Computed values

[HSE06] interstitial H near the interfaces of the HfO2/SiO2/Si(110) structure, 0.1 Å into the Si from interface 1, the upper (110) face of Si against SiO2, bonded to 1 O at charge +1, bonded to 1 Si at charge -1 (remark: one site in one model; its rebonding leaves an atom further out short of a bond): net spin polarization N↑ − N↓ in charge state 0 = 1 Bohr magnetons, shortest bond length of the H atom, to Si, charge state 0 = 1.486 Å, intrinsic atomic orbital (IAO) partial charge of H in charge state 0 = -0.14 e, max. Hirshfeld spin per atom (Si, q = 0) = 0.37 Bohr magnetons
[DD-r²SCAN] monoclinic HfO2 (P2_1/c), vacancy-H pair (V_O–H_i), 3-fold Hf-coordinated O site, mean distance 2.08 Å, total magnetic moment 1 μB for q = +2 and 0 μB for q = +1, metastable configuration for q = +2 (remark: one charge is never the lowest (negative U); the pair isn't bound at some charges; the host itself traps this carrier about as well): (2+/+) defect level above the top of the valence band = 0.54 eV, (2+/+) defect level below the bottom of the conduction band = 6.04 eV
[r²SCAN] beta-Si3N4, B-Si pair (B_Si–Si_N), on N bonded to 3 Si at 1.73 Å on average, magnetization 0 μB per cell at charge +2 and 1 μB per cell at charge +1 (remark: such barriers missed their lab check, and real ones can be far lower): Marcus barrier for electron capture in charge state +2 = 1.53 eV, classical hole capture barrier at charge +1 from the configuration coordinate diagram = 0.02 eV, Marcus barrier height for hole trapping at the defect with charge +1 = 0.04 eV
[r²SCAN] non-crystalline In–Ga–Zn oxide with [In]:[Ga]:[Zn] = 2:1:1, In atom (with a share of the trapped electrons; neighbours O at 2.07, 2.12, 2.17, 2.22 and 2.46 Å; nearest metal In at 2.82 Å; 2.6 Å from the defect) at an O vacancy (charge 0; the missing O was bonded to 2 In, 1 Ga and 1 Zn; nearest metals Ga at 2.2 Å, Zn at 2.2 Å, In at 2.3 Å, In at 2.6 Å and In at 3.0 Å) (remark: such values missed their lab check, which had only other elements; a learned potential made the glass; includes a lasting rearrangement of the glass): ¹¹⁵In C_Q = 274 MHz, electric field gradient asymmetry parameter = 0.82
[r²SCAN] Ti3SiC2 (P63/mmc), interstitial Rh: Bader charge on Rh = -1.54 e, μ(Rh) = 0 Bohr magnetons, V_rel = 12.6 Å3, shortest Rh-Si interatomic distance = 2.28 Å, shortest Rh-Ti interatomic distance = 2.49 Å
[r²SCAN molecular dynamics] WSe2, Se primary knock-on atom (PKA), 2H polytype, bonded to 3 W, 150-atom supercell at 0 K, r2SCAN+rVV10 lattice, recoil along [0.8 -1 0.2 -0.14], 60° off a bond direction, passing 1.5 Å from the Se atom 3.0 Å ahead, single trajectory at 15.7 eV recoil: final N_vac(Se) = 1, final N_vac(W) = 0.00, number of displaced atoms remaining (interstitial, off-site or antisite) = 1, number of same-species replacements = 0.00, distance between the initial and final positions of the primary knock-on atom (PKA) = 5.0 Å
[r²SCAN] amorphous GaZnO_x (Ga/Zn = 1/1), O atom (bonded to 3 Ga; to 2 Ga without the defect; 2.61 Å from the defect) at interstitial H (charge -1; as H on metal; nearest metals Ga at 1.5 Å, Zn at 2.1 Å, Ga at 2.7 Å, Zn at 2.9 Å and Ga at 3.1 Å) (remark: not checked against measurements; a learned potential made the glass; usually not the lowest form at this charge; without the cell's charged background, about 0.2 eV higher per unit of positive charge; with the core hole its sign may differ): initial-state O 1s core-level binding energy shift relative to the O average in the defect-free film = -0.92 eV, initial-state O 1s core-level shift (CLS) from the same atom's binding energy in the pristine structure = -0.22 eV
[ωB97M-V/SMD//B3LYP-D4] first intermediate in the aqueous cleavage of the Ge-Ge bond of GeH(GeH3)(OH)-GeH3 (a cluster model of germanium) by HF with H3O⁺, 3 further explicit waters, etchant at 1 mol/L, its parts already together, associative path; at this point: adduct: WBI of the Ge–Ge bond to the leaving group = 0.97, IAO partial charge of the central Ge = 0.58 e, partial charge on the leaving germanium from intrinsic atomic orbital analysis = 0.27 e, bond order (Wiberg) of the new Ge–F linkage = 0.45